Calculations on a neutral missing Mo atom in NbMoSe2Te2 in P-6m2 (24-atom cell, from the pure elements) with rev-vdW-DF2 yield a defect formation energy of 2.66 eV.
Calculations on a neutral Ta-on-Fe antisite defect in TaFe2 in Fd-3m (24-atom cell, Fe-rich) with PET-OMat-S (machine-learned potential) yield a defect formation energy of 1.62 eV.
Calculations on neutral interstitial W in monoclinic ZnWO4 (24-atom cell, from the pure elements) with PBEsol yield a defect formation energy of 3.57 eV.
With LDA, we obtain for a neutral missing N atom (site 3 of 4) in ordered Ge1.5Si1.5N4 in Imm2 (28-atom cell, from the pure elements) (remark: doubtful: it includes the strain energy of another functional's geometry) a defect formation energy of 4.62 eV.
With SevenNet-0 (machine-learned potential), we obtain for a neutral missing Cl atom in PbFCl in Pmmn (under -2% of biaxial strain in the (100) plane, 24-atom cell, from the pure elements) a defect formation energy of 1.98 eV.
Calculations on neutral interstitial Cu in CuP2 in P21/c (24-atom cell, P-rich) with PET-OMat-S+D3(BJ) (machine-learned potential) yield a defect formation energy of 1.77 eV.
With MACE-MPA-0 (machine-learned potential), we obtain for a neutral missing Cd atom (6-fold site) in inverse spinel Cd2SnO4 in Imma (28-atom cell, from the pure elements) a defect formation energy of 4.70 eV.
With PBE+D3(BJ), we obtain for a neutral missing Se atom (site 3 of 6) in ordered W0.5Mo0.5Se1.5Te0.5 in P3m1 (36-atom cell, from the pure elements) a defect formation energy of 3.31 eV.
With MACE-MPA-0 (machine-learned potential), we obtain for a neutral missing Zr atom (site 1 of 4) in ordered Hf0.125Zr0.875N in C2/m (32-atom cell, from the pure elements) a defect formation energy of 2.59 eV.
With RPBE, we obtain for a neutral Ge vacancy (site 3 of 3) in Ge3Si11 in Cm (56-atom cell, Ge-rich) (remark: doubtful: it includes the strain energy of another functional's geometry) a defect formation energy of 3.04 eV.
Calculations on a neutral missing Si atom (site 5 of 5) in SnSi5 in P31m (36-atom cell, Si-rich) with LDA (remark: doubtful: it includes the strain energy of another functional's geometry) yield a defect formation energy of 3.35 eV.
With PBEsol, we obtain for a neutral missing O atom (site 1 of 3) in Al2O3 in R3m (35-atom cell, O-rich) a defect formation energy of 5.65 eV.
With PBEsol, we obtain for a neutral Ga-on-Te antisite defect in ordered In0.5Ga0.5Te in R-3m (28-atom cell, from the pure elements) a defect formation energy of 0.68 eV.
Calculations on a neutral Ga interstitial in Ga2SbAs in Pmm2 (24-atom cell, from the pure elements) with PBE (remark: doubtful) yield a defect formation energy of 1.55 eV.
With AM05, we obtain for a neutral In-on-As antisite defect in ordered In0.5Al0.5As0.5Sb0.5 in R3m (28-atom cell, from the pure elements) (remark: doubtful: it includes the strain energy of another functional's geometry) a defect formation energy of 0.97 eV.
Calculations on a neutral Cu vacancy in Cu2O in Pn-3m (24-atom cell, O-rich) with PBEsol yield a defect formation energy of -0.12 eV.
Calculations on a neutral missing S atom in ordered InSe0.75S0.25 in P3m1 (32-atom cell, from the pure elements) with PBEsol+D3 (remark: doubtful: it includes the strain energy of another functional's geometry) yield a defect formation energy of 2.75 eV.
With PET-OMat-S (machine-learned potential), we obtain for a neutral Ge interstitial in GeC in P-6m2 (36-atom cell, Ge-rich) a defect formation energy of 6.67 eV.
With PET-OMAD-S (machine-learned potential), we obtain for neutral H at an interstitial site in Pt3NiGeSi3 in Pm (32-atom cell, from the pure elements) a defect formation energy of 0.97 eV.
Calculations on neutral F at an interstitial site in rutile SnO2 in P42/mnm (24-atom cell, Sn-rich) with r²SCAN yield a defect formation energy of 1.30 eV.
Calculations on a neutral Mg-on-Ag antisite in Mg4Ag3Au in Im-3m (64-atom cell, from the pure elements) with r²SCAN+D3(BJ) yield a defect formation energy of 0.45 eV.
Calculations on a neutral missing O atom (site 2 of 2) in Li3Al2GaO6 in C2/m (48-atom cell, from the pure elements) with r²SCAN yield a defect formation energy of 6.42 eV.
With MS2, we obtain for a neutral Al-on-N antisite defect (next to 6 Al) in GaAl2N3 in P-3m1 (24-atom cell, from the pure elements) (remark: doubtful: it includes the strain energy of another functional's geometry) a defect formation energy of 14.94 eV.
Calculations on a neutral missing Li atom in LiAlH4 in I41/a (60-atom cell, from the pure elements) with PBEsol yield a defect formation energy of 3.56 eV.